Relaxed structures from a DFT study of interstitial Si at the C core of the basal 90° Shockley partial in SiC (P63mc)

They can include metastable forms and reference structures, such as a clean host or a free molecule. Learned potentials proposed many of the starting structures, and made any amorphous part.

The defect in the dipole's cell (C448Si449), relaxed in r2SCAN:
897
Lattice="19.5304 -20.1947 -1.4829 17.7455 20.1947 1.5496 0 0 12.3107" pbc="T T T"
C 6.985 -2.975 -0.071
Si 5.299 -2.249 -0.077
C 19.092 -17.971 -0.021
Si 20.891 -17.349 -0.015
C 20.981 -15.454 0.003
C 15.688 -15.421 -0.009
Si 17.462 -14.799 0
Si 22.775 -14.833 0.011
C 17.5 -12.905 0.017
C 22.816 -12.927 0.029
Si 15.739 -12.271 0.015
Si 21.044 -12.289 0.026
Si 26.393 -12.326 0.045
C 10.432 -10.404 0.024
C 15.739 -10.391 0.029
C 21.055 -10.394 0.039
Si 13.967 -9.771 0.029
Si 19.277 -9.761 0.038
Si 24.623 -9.754 0.048
C 8.651 -7.936 0.014
C 13.946 -7.892 0.044
C 29.971 -7.83 0.049
Si 10.422 -7.333 0.04
Si 15.705 -7.257 0.049
C 31.806 -5.32 0.028
Si 6.924 -4.846 -0.024
Si 28.179 -4.579 0.034
C 33.721 -2.813 0.001
C 28.169 -2.604 -0.001
Si 31.956 -2.15 -0.019
C 26.402 -10.405 0.05
C 19.256 -7.864 0.052
C 24.619 -7.836 0.06
Si 21.029 -7.234 0.059
Si 26.401 -7.183 0.063
C 10.418 -5.475 0.062
C 15.66 -5.375 0.064
C 20.978 -5.342 0.076
C 26.386 -5.261 0.076
Si 12.161 -4.809 0.062
Si 17.411 -4.73 0.071
Si 22.747 -4.696 0.086
C 12.13 -2.94 0.088
C 17.315 -2.84 0.086
C 22.636 -2.801 0.113
Si 10.388 -2.344 0.064
Si 15.532 -2.223 0.08
Si 20.813 -2.189 0.102
Si 26.232 -2.077 0.126
C 10.301 -0.521 0.143
C 15.392 -0.336 0.069
C 20.604 -0.304 0.119
Si 13.623 0.288 0.054
Si 18.805 0.323 0.099
Si 24.06 0.37 0.184
C 25.851 -0.22 0.294
C 29.616 -0.194 1.303
C 2.867 -0.324 1.435
Si 4.681 0.281 1.408
Si 11.279 0.341 1.419
Si 31.403 0.388 1.428
Si 18.238 -17.332 1.519
C 23.654 -15.479 1.548
C 18.326 -15.44 1.536
Si 14.834 -14.771 1.532
Si 20.109 -14.814 1.544
Si 7.771 -7.33 1.546
C 7.779 -5.463 1.537
C 4.404 -2.882 1.476
C 30.992 -2.76 1.533
Si 7.75 -2.419 1.506
Si 2.678 -2.219 1.473
Si 34.652 -2.186 1.534
Si 29.205 -2.051 1.5
C 7.796 -0.565 1.465
C 34.86 -0.292 1.497
Si 36.659 0.332 1.515
C 4.923 2.17 1.462
C 31.583 2.278 1.501
Si 6.776 2.743 1.474
Si 33.356 2.885 1.519
Si 28.17 3.026 1.524
C 6.824 4.657 1.506
C 28.183 4.875 1.54
Si 8.634 5.266 1.545
Si 29.952 5.458 1.54
C 8.641 7.205 1.545
C 12.209 9.775 1.545
Si 10.43 10.433 1.539
Si 15.778 10.408 1.547
C 15.795 12.309 1.531
C 21.097 12.285 1.542
Si 17.578 12.93 1.532
Si 22.868 12.89 1.544
Si 12.238 12.972 1.527
C 17.631 14.822 1.515
C 22.899 14.766 1.528
Si 19.419 15.449 1.515
Si 14.089 15.483 1.508
C 19.528 17.344 1.49
Si 17.787 17.994 1.485
C 25.49 -12.955 1.578
C 14.858 -12.888 1.551
C 20.152 -12.914 1.561
Si 13.094 -12.263 1.55
Si 18.385 -12.282 1.559
Si 23.715 -12.302 1.572
C 13.09 -10.395 1.565
C 18.392 -10.393 1.573
C 23.728 -10.395 1.584
Si 11.316 -9.792 1.564
Si 16.618 -9.762 1.572
Si 21.946 -9.758 1.582
Si 27.293 -9.755 1.592
C 11.304 -7.926 1.576
C 16.594 -7.873 1.587
C 21.933 -7.854 1.596
C 27.297 -7.825 1.598
Si 13.06 -7.286 1.585
Si 18.36 -7.243 1.593
Si 23.712 -7.214 1.602
Si 29.079 -7.176 1.586
C 13.03 -5.412 1.605
C 18.307 -5.356 1.61
C 23.672 -5.314 1.619
C 29.09 -5.24 1.575
Si 9.538 -4.855 1.587
Si 14.774 -4.753 1.608
Si 20.067 -4.716 1.618
Si 30.919 -4.662 1.564
Si 25.451 -4.649 1.625
C 9.523 -2.961 1.617
C 14.698 -2.866 1.626
C 19.956 -2.823 1.639
Si 12.932 -2.263 1.623
Si 18.153 -2.203 1.632
C 12.925 -0.375 1.627
C 17.964 -0.317 1.643
Si 16.162 0.31 1.641
C 10.606 2.148 1.558
C 15.966 2.204 1.615
C 21.265 2.23 1.63
C 26.436 2.394 1.632
Si 12.378 2.836 1.595
Si 17.727 2.84 1.615
Si 23 2.879 1.635
C 12.274 4.71 1.577
C 17.633 4.729 1.595
C 22.933 4.764 1.604
Si 14.052 5.353 1.582
Si 19.395 5.368 1.596
Si 24.673 5.437 1.592
C 14.007 7.252 1.566
C 19.349 7.26 1.577
C 24.65 7.307 1.577
C 29.958 7.329 1.558
Si 12.211 7.862 1.558
Si 17.568 7.883 1.571
Si 22.876 7.9 1.578
Si 28.184 7.932 1.562
C 17.553 9.772 1.555
C 22.86 9.772 1.565
Si 21.09 10.399 1.558
Si 26.401 10.393 1.569
C 25.36 -2.748 1.661
Si 23.5 -2.158 1.658
C 23.236 -0.279 1.709
Si 21.44 0.339 1.665
Si 26.63 0.548 1.875
Si 9.473 -0.49 2.013
Si 28.832 0.553 2.806
Si 5.25 -2.271 3.035
C 5.366 -0.371 3.002
C 32.226 -0.262 2.981
Si 7.126 0.198 2.99
Si 2.028 0.315 2.991
Si 34.022 0.35 3.031
C 7.631 2.071 3.028
C 2.224 2.206 3.006
C 29.01 2.4 3.042
Si 4.041 2.817 3.008
Si 30.767 2.949 3.047
Si 5.931 5.321 3.044
C 16.875 17.36 3.029
C 19.091 -17.971 3.059
Si 20.889 -17.348 3.066
C 20.98 -15.454 3.081
C 15.688 -15.421 3.068
Si 17.462 -14.799 3.077
Si 22.775 -14.831 3.089
C 17.5 -12.906 3.094
C 22.816 -12.925 3.107
Si 15.738 -12.271 3.092
Si 21.044 -12.289 3.103
Si 26.392 -12.325 3.123
C 10.431 -10.404 3.099
C 15.739 -10.391 3.107
C 21.055 -10.393 3.117
C 26.402 -10.405 3.128
Si 13.966 -9.77 3.107
Si 19.277 -9.761 3.116
Si 24.622 -9.754 3.126
C 8.648 -7.936 3.089
C 13.946 -7.891 3.122
C 19.256 -7.864 3.13
C 24.619 -7.836 3.138
C 29.971 -7.831 3.126
Si 10.417 -7.328 3.108
Si 15.704 -7.255 3.129
Si 21.029 -7.233 3.137
Si 26.401 -7.183 3.14
C 10.401 -5.464 3.126
C 15.656 -5.373 3.147
C 31.806 -5.32 3.106
Si 6.902 -4.871 3.075
Si 12.14 -4.797 3.139
Si 28.18 -4.579 3.111
C 6.938 -3.016 3.055
C 33.722 -2.813 3.078
C 28.17 -2.604 3.077
Si 31.957 -2.15 3.059
C 34.198 2.241 3.056
Si 9.558 2.631 3.105
C 9.533 4.59 3.092
C 14.955 4.715 3.127
C 20.29 4.74 3.14
C 25.554 4.838 3.132
C 30.814 4.823 3.074
Si 11.327 5.289 3.111
Si 16.728 5.357 3.13
Si 22.043 5.385 3.138
Si 27.307 5.474 3.089
C 11.314 7.214 3.096
C 16.681 7.255 3.111
C 22.004 7.271 3.119
C 27.3 7.335 3.099
Si 9.533 7.856 3.084
Si 14.894 7.877 3.105
Si 20.227 7.885 3.114
Si 25.526 7.921 3.111
C 9.538 9.781 3.077
C 14.885 9.774 3.089
C 20.209 9.768 3.098
C 25.515 9.783 3.107
Si 13.106 10.414 3.082
Si 18.439 10.404 3.091
Si 23.742 10.394 3.101
C 13.123 12.326 3.068
C 18.452 12.298 3.074
C 23.742 12.271 3.088
Si 14.914 12.943 3.067
Si 20.227 12.916 3.076
C 14.965 14.839 3.05
C 20.273 14.804 3.059
Si 22.051 15.418 3.059
Si 16.765 15.463 3.05
C 20.978 -5.341 3.154
C 26.386 -5.261 3.153
Si 17.406 -4.727 3.152
Si 22.747 -4.696 3.164
C 12.077 -2.897 3.16
C 17.301 -2.835 3.171
C 22.636 -2.801 3.192
Si 10.301 -2.398 3.247
Si 15.511 -2.216 3.174
Si 20.812 -2.188 3.181
Si 26.233 -2.077 3.203
C 15.323 -0.329 3.204
C 20.602 -0.303 3.199
Si 13.51 0.29 3.226
Si 18.802 0.324 3.183
C 13.273 2.18 3.156
C 18.626 2.217 3.16
C 23.878 2.262 3.18
Si 15.05 2.824 3.151
Si 20.375 2.854 3.163
Si 25.578 2.975 3.169
Si 24.062 0.37 3.262
C 25.853 -0.22 3.371
C 9.381 -0.528 3.795
C 7.989 -0.604 4.412
C 29.617 -0.194 4.38
Si 4.618 0.29 4.55
Si 31.404 0.388 4.505
C 17.97 19.888 4.54
Si 18.237 -17.332 4.599
C 23.651 -15.471 4.63
C 18.326 -15.44 4.614
Si 14.834 -14.771 4.609
Si 20.109 -14.812 4.622
C 14.858 -12.888 4.628
C 20.152 -12.913 4.639
Si 13.094 -12.263 4.628
Si 18.385 -12.282 4.636
C 13.089 -10.395 4.641
Si 11.314 -9.792 4.639
Si 16.617 -9.762 4.65
C 11.3 -7.925 4.646
Si 7.762 -7.35 4.627
C 7.764 -5.497 4.621
Si 30.919 -4.662 4.641
C 4.383 -2.893 4.579
C 30.992 -2.76 4.61
Si 7.785 -2.44 4.603
Si 2.662 -2.221 4.569
Si 34.652 -2.186 4.613
Si 29.206 -2.051 4.577
C 2.83 -0.325 4.553
C 34.858 -0.292 4.577
Si 36.657 0.332 4.598
C 4.902 2.178 4.556
C 31.584 2.278 4.579
Si 6.753 2.767 4.563
Si 33.356 2.885 4.596
Si 28.171 3.026 4.601
C 6.814 4.672 4.588
C 28.184 4.875 4.617
Si 8.629 5.266 4.623
Si 29.952 5.458 4.617
C 8.64 7.204 4.621
C 13.998 7.239 4.643
C 29.957 7.329 4.636
Si 12.207 7.859 4.635
Si 17.566 7.881 4.649
Si 28.184 7.932 4.639
C 12.208 9.773 4.621
C 17.552 9.771 4.632
C 22.859 9.771 4.641
Si 10.43 10.432 4.616
Si 15.777 10.408 4.625
Si 21.088 10.396 4.635
Si 26.401 10.392 4.644
C 15.795 12.308 4.609
C 21.091 12.279 4.619
Si 17.577 12.93 4.61
Si 22.861 12.882 4.624
Si 12.238 12.971 4.604
C 17.63 14.821 4.593
C 22.882 14.752 4.61
Si 19.417 15.448 4.594
Si 14.089 15.483 4.585
C 19.526 17.344 4.572
Si 17.784 17.993 4.565
C 25.489 -12.95 4.659
Si 23.714 -12.299 4.65
C 18.391 -10.393 4.651
C 23.728 -10.394 4.661
Si 21.946 -9.758 4.659
Si 27.293 -9.754 4.669
C 16.594 -7.872 4.664
C 21.933 -7.854 4.673
C 27.297 -7.825 4.675
Si 13.055 -7.284 4.659
Si 18.359 -7.242 4.671
Si 23.712 -7.214 4.679
Si 29.079 -7.176 4.664
C 13.016 -5.407 4.676
C 18.306 -5.355 4.688
C 23.673 -5.314 4.697
C 29.091 -5.24 4.652
Si 9.525 -4.907 4.683
Si 14.756 -4.745 4.684
Si 20.066 -4.715 4.696
Si 25.451 -4.649 4.702
C 9.506 -3.072 4.747
C 14.652 -2.851 4.702
C 19.953 -2.822 4.717
C 25.361 -2.748 4.739
Si 12.863 -2.25 4.717
Si 18.148 -2.2 4.711
Si 23.502 -2.158 4.735
C 12.534 -0.375 4.742
C 17.958 -0.314 4.724
Si 16.151 0.313 4.728
Si 21.443 0.34 4.741
C 10.514 2.084 4.694
C 15.963 2.205 4.696
C 21.266 2.231 4.707
C 26.436 2.394 4.71
Si 12.314 2.768 4.685
Si 17.724 2.841 4.694
Si 23.001 2.88 4.712
C 12.245 4.669 4.656
C 17.631 4.729 4.673
C 22.933 4.764 4.681
Si 14.031 5.331 4.659
Si 19.394 5.368 4.674
Si 24.673 5.437 4.669
C 19.348 7.259 4.655
C 24.65 7.308 4.653
Si 22.876 7.899 4.654
C 23.238 -0.279 4.786
Si 10.622 0.198 4.928
Si 26.632 0.548 4.953
Si 28.832 0.553 5.883
C 5.511 -0.369 6.046
Si 7.35 0.192 5.966
C 19.089 -17.969 6.139
Si 20.887 -17.343 6.148
C 15.688 -15.421 6.146
C 6.951 -3.017 6.142
Si 5.278 -2.268 6.11
Si 31.957 -2.15 6.137
C 32.225 -0.262 6.059
Si 2.011 0.32 6.09
Si 34.02 0.35 6.11
C 7.655 2.094 6.089
C 2.218 2.212 6.092
C 34.198 2.241 6.134
C 29.01 2.4 6.119
Si 4.035 2.828 6.096
Si 30.768 2.948 6.124
Si 5.927 5.329 6.128
C 13.123 12.325 6.145
Si 14.914 12.942 6.144
C 14.965 14.838 6.128
C 20.267 14.799 6.14
Si 22.043 15.409 6.147
Si 16.764 15.463 6.129
C 16.874 17.36 6.109
C 20.979 -15.45 6.161
Si 17.462 -14.799 6.155
Si 22.773 -14.827 6.17
C 17.5 -12.905 6.172
C 22.815 -12.923 6.186
Si 15.738 -12.271 6.17
Si 21.043 -12.287 6.182
Si 26.391 -12.321 6.203
C 10.433 -10.406 6.176
C 15.738 -10.391 6.184
C 21.055 -10.392 6.195
C 26.401 -10.402 6.206
Si 13.965 -9.77 6.183
Si 19.276 -9.76 6.193
Si 24.622 -9.753 6.204
C 8.648 -7.948 6.168
C 13.943 -7.89 6.195
C 19.256 -7.864 6.207
C 24.619 -7.836 6.216
C 29.971 -7.83 6.203
Si 10.419 -7.348 6.191
Si 15.701 -7.254 6.203
Si 21.029 -7.233 6.214
Si 26.401 -7.183 6.218
C 10.407 -5.5 6.211
C 15.65 -5.369 6.219
C 20.979 -5.341 6.231
C 26.387 -5.261 6.231
C 31.806 -5.32 6.184
Si 6.908 -4.874 6.157
Si 12.134 -4.806 6.222
Si 17.401 -4.725 6.226
Si 22.748 -4.695 6.241
Si 28.18 -4.579 6.189
C 17.289 -2.832 6.242
C 33.721 -2.813 6.157
C 28.17 -2.604 6.154
Si 15.491 -2.214 6.242
C 13.258 2.171 6.228
C 18.629 2.218 6.234
Si 9.534 2.68 6.201
Si 15.036 2.818 6.225
Si 20.377 2.855 6.24
Si 25.579 2.975 6.246
C 9.527 4.615 6.18
C 14.947 4.71 6.203
C 20.291 4.741 6.217
C 25.554 4.838 6.209
C 30.814 4.822 6.151
Si 11.324 5.289 6.189
Si 16.722 5.354 6.205
Si 22.043 5.385 6.215
Si 27.307 5.474 6.167
C 11.314 7.214 6.175
C 16.679 7.252 6.189
C 22.004 7.271 6.196
C 27.301 7.335 6.176
Si 9.533 7.856 6.162
Si 14.89 7.872 6.181
Si 20.227 7.884 6.192
Si 25.526 7.92 6.188
C 9.538 9.781 6.155
C 14.884 9.771 6.165
C 20.208 9.766 6.176
C 25.515 9.781 6.184
Si 13.105 10.413 6.158
Si 18.438 10.402 6.169
Si 23.738 10.387 6.179
C 18.449 12.296 6.152
C 23.734 12.259 6.166
Si 20.224 12.913 6.155
C 12.067 -2.918 6.25
C 22.637 -2.801 6.268
Si 10.291 -2.392 6.307
Si 20.814 -2.187 6.257
Si 26.234 -2.077 6.281
C 15.263 -0.329 6.251
C 20.607 -0.303 6.274
Si 13.416 0.28 6.276
Si 18.808 0.326 6.255
Si 24.064 0.371 6.339
C 23.879 2.262 6.257
C 25.855 -0.22 6.449
C 9.855 -0.564 6.604
C 8.259 -0.563 7.34
C 29.615 -0.194 7.458
Si 7.865 -2.397 7.636
Si 2.678 -2.218 7.644
C 2.881 -0.321 7.616
Si 4.702 0.289 7.596
Si 31.402 0.388 7.583
C 4.919 2.182 7.627
Si 6.768 2.764 7.633
Si 17.779 17.993 7.65
C 17.959 19.889 7.63
Si 18.234 -17.33 7.677
C 23.654 -15.473 7.707
C 18.324 -15.438 7.692
Si 14.834 -14.772 7.687
Si 20.107 -14.81 7.701
C 25.49 -12.952 7.737
C 14.859 -12.889 7.706
C 20.151 -12.912 7.717
Si 13.095 -12.265 7.705
Si 18.384 -12.281 7.714
Si 23.715 -12.3 7.729
C 13.091 -10.398 7.719
C 18.391 -10.392 7.728
C 23.728 -10.394 7.739
Si 11.316 -9.798 7.719
Si 16.617 -9.761 7.726
Si 21.946 -9.758 7.737
Si 27.293 -9.753 7.748
C 11.304 -7.936 7.728
C 16.593 -7.872 7.739
Si 7.765 -7.353 7.705
Si 13.056 -7.289 7.737
Si 18.359 -7.242 7.746
Si 29.079 -7.175 7.742
C 7.773 -5.501 7.697
C 29.091 -5.24 7.73
Si 30.919 -4.662 7.719
C 4.399 -2.885 7.652
C 30.991 -2.76 7.688
Si 34.649 -2.186 7.693
Si 29.205 -2.051 7.655
C 34.854 -0.292 7.658
Si 36.651 0.334 7.681
C 31.583 2.278 7.656
Si 33.355 2.885 7.674
Si 28.17 3.026 7.679
C 6.818 4.673 7.665
C 12.248 4.673 7.733
C 17.631 4.729 7.748
C 28.184 4.875 7.695
Si 8.628 5.282 7.706
Si 14.033 5.333 7.737
Si 24.674 5.437 7.747
Si 29.952 5.457 7.695
C 8.639 7.214 7.701
C 13.999 7.24 7.721
C 19.348 7.259 7.733
C 24.651 7.307 7.731
C 29.958 7.327 7.713
Si 12.209 7.861 7.712
Si 17.566 7.88 7.725
Si 22.876 7.897 7.732
Si 28.185 7.93 7.716
C 12.208 9.775 7.699
C 17.552 9.77 7.71
C 22.858 9.768 7.72
Si 10.43 10.433 7.693
Si 15.777 10.406 7.702
Si 21.088 10.395 7.713
Si 26.4 10.385 7.723
C 15.794 12.307 7.686
C 21.091 12.278 7.697
Si 17.576 12.929 7.688
Si 22.861 12.879 7.703
Si 12.238 12.971 7.682
C 22.885 14.749 7.69
C 17.628 14.82 7.673
Si 19.414 15.446 7.676
Si 14.089 15.483 7.664
C 19.519 17.341 7.66
C 21.933 -7.854 7.75
C 27.297 -7.824 7.753
Si 23.712 -7.214 7.757
C 13.021 -5.415 7.754
C 18.305 -5.355 7.761
C 23.673 -5.314 7.774
Si 9.535 -4.916 7.755
Si 14.759 -4.747 7.761
Si 20.065 -4.715 7.771
Si 25.451 -4.649 7.78
C 9.542 -3.09 7.812
C 14.661 -2.855 7.78
C 19.953 -2.822 7.789
C 25.362 -2.748 7.816
Si 12.874 -2.254 7.795
Si 18.148 -2.2 7.779
Si 23.503 -2.158 7.812
C 12.596 -0.37 7.847
C 17.955 -0.314 7.782
Si 16.145 0.312 7.774
Si 21.447 0.34 7.816
C 10.521 2.09 7.769
C 15.964 2.205 7.762
C 21.268 2.231 7.783
C 26.436 2.394 7.788
Si 12.32 2.771 7.76
Si 17.724 2.841 7.766
Si 23.002 2.88 7.789
C 22.934 4.765 7.758
Si 19.394 5.368 7.75
C 23.241 -0.279 7.863
Si 10.709 0.193 8.003
Si 26.631 0.548 8.032
Si 7.494 0.201 8.983
Si 28.832 0.553 8.961
C 5.601 -0.363 9.088
C 32.222 -0.262 9.138
C 19.09 -17.969 9.214
Si 20.889 -17.344 9.22
C 20.979 -15.45 9.237
C 15.688 -15.42 9.224
Si 17.461 -14.798 9.233
Si 22.774 -14.83 9.246
C 17.5 -12.905 9.25
Si 15.738 -12.271 9.248
C 8.65 -7.947 9.247
Si 6.927 -4.85 9.221
C 6.997 -2.978 9.189
C 33.719 -2.813 9.235
C 28.17 -2.604 9.232
Si 5.314 -2.255 9.17
Si 31.955 -2.15 9.215
Si 2.036 0.321 9.153
Si 34.016 0.351 9.188
C 7.693 2.1 9.155
C 2.226 2.213 9.165
C 34.196 2.242 9.213
C 29.01 2.4 9.197
Si 4.046 2.825 9.168
Si 30.767 2.948 9.202
C 30.814 4.822 9.229
Si 5.931 5.324 9.206
Si 27.307 5.473 9.244
Si 9.534 7.861 9.241
C 9.539 9.784 9.233
C 14.884 9.773 9.243
Si 13.106 10.415 9.236
Si 18.439 10.403 9.246
C 13.123 12.326 9.223
C 18.451 12.297 9.23
C 23.737 12.258 9.245
Si 14.914 12.943 9.222
Si 20.226 12.915 9.233
C 14.964 14.838 9.206
C 20.272 14.802 9.218
Si 22.05 15.415 9.222
Si 16.763 15.462 9.208
C 16.87 17.36 9.19
C 22.815 -12.925 9.263
Si 21.043 -12.288 9.259
Si 26.392 -12.321 9.28
C 10.433 -10.406 9.256
C 15.739 -10.392 9.262
C 21.055 -10.393 9.272
C 26.401 -10.402 9.284
Si 13.966 -9.772 9.261
Si 19.276 -9.76 9.27
Si 24.622 -9.753 9.282
C 13.945 -7.894 9.273
C 19.256 -7.864 9.283
C 24.619 -7.835 9.293
C 29.971 -7.829 9.282
Si 10.422 -7.349 9.269
Si 15.703 -7.256 9.28
Si 21.029 -7.233 9.291
Si 26.401 -7.182 9.296
C 10.415 -5.501 9.289
C 15.656 -5.373 9.295
C 20.978 -5.342 9.307
C 26.386 -5.261 9.309
C 31.805 -5.32 9.262
Si 12.144 -4.811 9.298
Si 17.406 -4.728 9.302
Si 22.748 -4.696 9.318
Si 28.18 -4.579 9.267
C 12.093 -2.927 9.329
C 17.304 -2.836 9.316
C 22.637 -2.801 9.344
Si 15.513 -2.216 9.313
Si 20.814 -2.188 9.331
C 15.327 -0.33 9.314
C 20.608 -0.304 9.345
Si 13.515 0.286 9.326
Si 18.811 0.324 9.321
C 13.284 2.178 9.295
C 18.63 2.217 9.308
C 23.878 2.262 9.336
Si 9.565 2.695 9.27
Si 15.051 2.826 9.296
Si 20.377 2.854 9.315
Si 25.578 2.975 9.324
C 9.537 4.628 9.256
C 14.956 4.716 9.279
C 20.291 4.74 9.294
C 25.554 4.837 9.287
Si 11.331 5.298 9.265
Si 16.727 5.358 9.282
Si 22.043 5.385 9.293
C 11.317 7.22 9.252
C 16.681 7.255 9.266
C 22.004 7.27 9.274
C 27.301 7.335 9.254
Si 14.893 7.875 9.258
Si 20.228 7.885 9.269
Si 25.526 7.918 9.267
C 20.209 9.767 9.255
C 25.514 9.778 9.263
Si 23.739 10.387 9.258
Si 10.324 -2.396 9.358
Si 26.233 -2.077 9.359
Si 24.062 0.37 9.417
C 25.853 -0.22 9.527
C 9.935 -0.565 9.612
C 8.309 -0.555 10.425
C 29.614 -0.194 10.536
Si 4.736 0.288 10.645
C 4.409 -2.879 10.71
Si 7.895 -2.382 10.703
Si 2.687 -2.215 10.708
Si 29.205 -2.051 10.733
C 2.9 -0.32 10.675
C 34.857 -0.291 10.732
Si 31.401 0.389 10.662
C 4.936 2.179 10.696
C 31.582 2.278 10.735
Si 6.79 2.746 10.708
C 6.828 4.661 10.742
C 17.63 14.821 10.75
Si 14.088 15.483 10.742
C 19.524 17.344 10.731
Si 17.784 17.994 10.724
C 17.974 19.89 10.7
Si 18.236 -17.331 10.753
C 23.656 -15.478 10.781
C 18.325 -15.439 10.77
Si 14.834 -14.771 10.765
Si 20.108 -14.812 10.778
C 25.491 -12.956 10.813
C 14.859 -12.888 10.784
C 20.152 -12.913 10.795
Si 13.095 -12.263 10.783
Si 18.385 -12.282 10.792
Si 23.715 -12.302 10.806
C 13.091 -10.396 10.797
C 18.392 -10.393 10.806
C 23.729 -10.395 10.817
Si 11.316 -9.794 10.799
Si 16.617 -9.762 10.804
Si 21.946 -9.758 10.815
Si 27.293 -9.753 10.825
C 11.304 -7.93 10.811
C 16.594 -7.873 10.818
C 21.933 -7.854 10.828
C 27.297 -7.824 10.831
Si 7.768 -7.343 10.779
Si 13.061 -7.291 10.815
Si 18.36 -7.244 10.824
Si 23.711 -7.214 10.835
Si 29.078 -7.175 10.82
C 7.781 -5.487 10.768
C 13.031 -5.42 10.831
C 18.308 -5.357 10.839
C 29.09 -5.24 10.808
Si 9.546 -4.903 10.828
Si 14.77 -4.752 10.837
Si 20.068 -4.716 10.849
Si 30.919 -4.662 10.797
C 30.991 -2.76 10.766
Si 34.651 -2.186 10.768
Si 16.192 0.312 10.84
Si 36.656 0.334 10.751
C 10.566 2.097 10.814
C 15.975 2.206 10.837
Si 12.347 2.786 10.825
Si 17.731 2.843 10.843
Si 33.355 2.885 10.752
Si 28.17 3.026 10.757
C 12.263 4.684 10.809
C 17.635 4.731 10.825
C 22.933 4.764 10.836
C 28.184 4.875 10.773
Si 8.634 5.284 10.781
Si 14.042 5.341 10.813
Si 19.396 5.369 10.828
Si 24.673 5.436 10.825
Si 29.952 5.458 10.773
C 8.64 7.216 10.778
C 14.003 7.246 10.799
C 19.35 7.261 10.811
C 24.65 7.307 10.81
C 29.958 7.328 10.791
Si 12.212 7.865 10.789
Si 17.568 7.883 10.803
Si 22.876 7.898 10.811
Si 28.185 7.93 10.795
C 12.209 9.777 10.777
C 17.553 9.772 10.787
C 22.859 9.769 10.799
Si 10.43 10.434 10.772
Si 15.778 10.409 10.779
Si 21.09 10.397 10.791
Si 26.401 10.386 10.802
C 15.795 12.309 10.764
C 21.096 12.283 10.775
Si 17.578 12.93 10.765
Si 22.868 12.887 10.779
Si 12.238 12.972 10.76
C 22.9 14.762 10.764
Si 19.417 15.448 10.752
C 23.672 -5.314 10.852
Si 25.451 -4.649 10.858
C 9.567 -3.077 10.875
C 14.691 -2.862 10.853
C 19.959 -2.823 10.867
C 25.36 -2.748 10.894
Si 12.917 -2.254 10.859
Si 18.158 -2.203 10.856
Si 23.5 -2.158 10.89
C 12.733 -0.363 10.866
C 17.983 -0.316 10.856
C 23.236 -0.279 10.941
Si 10.885 0.199 10.949
Si 21.44 0.339 10.895
C 21.265 2.23 10.861
C 26.436 2.394 10.866
Si 23 2.879 10.867
Si 26.63 0.548 11.11
Si 28.831 0.553 12.04
Si 7.499 0.184 12.117
C 5.574 -0.363 12.157
C 32.224 -0.262 12.214
Si 2.035 0.319 12.213
C 7.716 2.085 12.248
C 2.228 2.21 12.236
Si 4.048 2.819 12.237
Si 34.02 0.351 12.264
C 34.197 2.241 12.29
C 29.01 2.4 12.275
Si 9.595 2.688 12.317
Si 30.767 2.949 12.28
C 9.545 4.624 12.324
C 30.814 4.822 12.307
Si 5.934 5.318 12.279
Si 11.337 5.304 12.338
Si 27.307 5.474 12.323
C 11.319 7.223 12.328
C 16.684 7.257 12.344
C 27.301 7.335 12.332
Si 9.534 7.859 12.319
Si 14.896 7.88 12.335
Si 20.228 7.886 12.348
Si 25.526 7.92 12.345
C 9.539 9.783 12.311
C 14.886 9.776 12.32
C 20.21 9.769 12.332
C 25.515 9.781 12.342
Si 13.106 10.415 12.314
Si 18.439 10.404 12.324
Si 23.741 10.391 12.335
C 13.123 12.326 12.301
C 18.453 12.299 12.308
C 23.74 12.264 12.322
Si 14.914 12.943 12.3
Si 20.229 12.917 12.31
C 14.964 14.839 12.284
C 20.277 14.804 12.293
Si 22.055 15.422 12.293
Si 16.764 15.463 12.284
C 16.872 17.36 12.264
C 13.3 2.182 12.373
C 18.627 2.216 12.39
C 23.877 2.262 12.413
Si 15.067 2.833 12.375
Si 20.376 2.853 12.395
Si 25.578 2.975 12.402
C 14.963 4.722 12.358
C 20.29 4.74 12.372
C 25.554 4.837 12.365
Si 16.733 5.361 12.36
Si 22.043 5.385 12.371
C 22.004 7.271 12.353
C 17.974 19.89 13.768
